Crystal; Case; Functional; Remark; Bond dissociation energy at 0 K [eV]
gas-phase dissociation B(CH2SiMe3)Cl2 → B(CH2SiMe3)Cl + Cl; -; CCSD(T)//ωB97X-D3(BJ); not checked against measurements; 5.20
gas-phase dissociation Zr(SiH3)(NMe2)3 → Zr(NMe2)3 + SiH3; -; PBE0-D3(BJ)//ωB97X-D3(BJ); not checked against measurements; 2.82
gas-phase dissociation AsCl2(OiPr) → AsCl2 + OiPr; -; CCSD(T)//ωB97X-D3(BJ); not checked against measurements; 3.39
gas-phase dissociation Te(NHMe)(NEtMe) → Te(NHMe) + NEtMe; -; PBE0-D3(BJ)//ωB97X-D3(BJ); not checked against measurements; 1.68
gas-phase dissociation AsH(OiPr)2 → AsH(OiPr) + OiPr; -; PBE0-D3(BJ)//ωB97X-D3(BJ); not checked against measurements; 2.99
gas-phase dissociation Sc(NMe2)2(OH) → Sc(NMe2)2 + OH; -; CCSD(T)//ωB97X-D3(BJ); not checked against measurements; 5.65
gas-phase dissociation PdCpH → PdCp + H; -; B2GP-PLYP-D3(BJ)//ωB97X-D3(BJ); "not checked against measurements; a structure keeps a stray imaginary mode"; 2.55
gas-phase dissociation Ge(OH)(iPr-amd) → Ge(iPr-amd) + OH; iPr-amd: N,N'-diisopropylacetamidinato; PBE0-D3(BJ)//ωB97X-D3(BJ); not checked against measurements; 3.97
Cl atom loss from gaseous MoCl5(NiPr2) to form MoCl4(NiPr2); -; ωB97M-V//ωB97X-D3(BJ); "not checked against measurements; spin-contaminated"; 0.89
gas-phase dissociation As(NH2)(NHtBu)2 → As(NH2)(NHtBu) + NHtBu; -; ωB97M-V//ωB97X-D3(BJ); not checked against measurements; 2.77
isolated THF adduct SbCl3(thf) with one Cl atom split off to give SbCl2(thf); thf: tetrahydrofuran; CCSD(T)//ωB97X-D3(BJ); not checked against measurements; 3.44
the gas-phase dissociation MoCl5(thf) → MoCl4(thf) + Cl; thf: tetrahydrofuran; ωB97M-V//ωB97X-D3(BJ); not checked against measurements; 1.60
gas-phase dissociation LaH(NMe2)2 → La(NMe2)2 + H; -; B2GP-PLYP-D3(BJ)//ωB97X-D3(BJ); not checked against measurements; 2.78
gas-phase dissociation GeCl3(hfac) → GeCl2(hfac) + Cl; hfac: hexafluoroacetylacetonato; r²SCAN-D4//ωB97X-D3(BJ); not checked against measurements; 2.79
gas-phase dissociation PhCF3 → Ph + CF3; parent molecule: trifluoromethylbenzene; CCSD(T)//ωB97X-D3(BJ); not checked against measurements; 4.76
gas-phase dissociation YCl3(SMe2) → YCl2(SMe2) + Cl; -; CCSD(T)//ωB97X-D3(BJ); not checked against measurements; 5.74